Calculated properties

ωB97X-D3(BJ) run on abstraction SiBr4(g) + SiH3(g) → SiBr3(g) + SiH3Br(g) finished: S(TS) − S(separated reactants) at 298 K and 1 bar on the doublet spin surface = -128.1 J/(mol K), ΔZPE‡ (doublet, relative to separated reactants) = 3.9 kJ mol⁻¹